At the r²SCAN+U level, MgMnO$_4$ (space group C222$_1$) shows an absolute value of the nuclear quadrupole coupling constant of manganese of 45.4 MHz and a highest nuclear quadrupole resonance frequency of manganese of 12.3 MHz. At the r2SCAN level, CaRu$_2$GaP (space group I4mm) shows an absolute value of the nuclear quadrupole coupling constant of ruthenium of 98.8 MHz, a highest nuclear quadrupole resonance frequency of ruthenium of 29.4 MHz, a gallium electric field gradient (V$_{zz}$) of 5.63 ×10²¹ V/m², a (V$_{xx}$ − V$_{yy}$)/V$_{zz}$ at the Ga site of 0.00, an absolute value of the nuclear quadrupole coupling constant of gallium of 23.3 MHz and a highest nuclear quadrupole resonance frequency of gallium of 11.6 MHz. According to r²SCAN+rVV10, Rb2CuHCl6 (space group I4/mmm) has an absolute value of the nuclear quadrupole coupling constant of copper of 73.9 MHz, a highest nuclear quadrupole resonance frequency of copper of 36.9 MHz, a hydrogen electric field gradient (V$_{zz}$) of 0.52 ×10²¹ V/m², a (V$_{xx}$ − V$_{yy}$)/V$_{zz}$ at the H site of 0.00, an absolute value of the nuclear quadrupole coupling constant of hydrogen of 0.036 MHz and a highest nuclear quadrupole resonance frequency of hydrogen of 0.027 MHz. According to r²SCAN+rVV10, SbN$_2$Te$_2$ (space group C2/m) has an absolute value of the nuclear quadrupole coupling constant of nitrogen of 5.67 MHz, a highest nuclear quadrupole resonance frequency of nitrogen of 4.26 MHz, a tellurium electric field gradient (V$_{zz}$) of 0.69 ×10²¹ V/m² and a (V$_{xx}$ − V$_{yy}$)/V$_{zz}$ at the Te site of 0.44. At the r²SCAN+rVV10 level, CsBiSn$_2$Br$_8$ (space group P$\bar{1}$) shows an absolute value of the nuclear quadrupole coupling constant of bismuth of 144 MHz, a highest nuclear quadrupole resonance frequency of bismuth of 23.4 MHz, a tin electric field gradient (V$_{zz}$) of -13.3 ×10²¹ V/m² and a (V$_{xx}$ − V$_{yy}$)/V$_{zz}$ at the Sn site of 0.37. According to r2SCAN, ordered Ba$_{0.25}$Ca$_{0.75}$Zn (space group P4/mmm) has an absolute value of the nuclear quadrupole coupling constant of zinc of 4.11 MHz and a highest nuclear quadrupole resonance frequency of zinc of 1.16 MHz. According to r2SCAN, Ca$_2$Mn$_3$CuGe$_4$ (space group P$\bar{4}$m2) has an absolute value of the nuclear quadrupole coupling constant of copper of 1.33 MHz and a highest nuclear quadrupole resonance frequency of copper of 0.664 MHz. At the r2SCAN level, SrCu$_2$SiP (space group I4mm) shows an absolute value of the nuclear quadrupole coupling constant of copper of 3.24 MHz, a highest nuclear quadrupole resonance frequency of copper of 1.66 MHz, a silicon electric field gradient (V$_{zz}$) of 3.46 ×10²¹ V/m², a (V$_{xx}$ − V$_{yy}$)/V$_{zz}$ at the Si site of 0.00, a phosphorus electric field gradient (V$_{zz}$) of 4.56 ×10²¹ V/m² and a (V$_{xx}$ − V$_{yy}$)/V$_{zz}$ at the P site of 0.00. At the r2SCAN level, Sr$_2$Pd$_4$CuGa$_3$ (space group P$\bar{4}$m2) shows an absolute value of the nuclear quadrupole coupling constant of copper of 7.76 MHz and a highest nuclear quadrupole resonance frequency of copper of 3.88 MHz. According to r2SCAN, Y$_2$RuGeSi (space group C2/m) has an absolute value of the nuclear quadrupole coupling constant of germanium of 46.3 MHz, a highest nuclear quadrupole resonance frequency of germanium of 7.60 MHz, a silicon electric field gradient (V$_{zz}$) of -3.25 ×10²¹ V/m² and a (V$_{xx}$ − V$_{yy}$)/V$_{zz}$ at the Si site of 0.83. At the r²SCAN+rVV10 level, C5H2BrI2N (space group Pnma) shows an absolute value of the nuclear quadrupole coupling constant of bromine of 587 MHz and a highest nuclear quadrupole resonance frequency of bromine of 294 MHz. At the r2SCAN level, Zr2AuGa2 (space group P4/mbm) shows an absolute value of the nuclear quadrupole coupling constant of gallium of 25.6 MHz and a highest nuclear quadrupole resonance frequency of gallium of 12.8 MHz.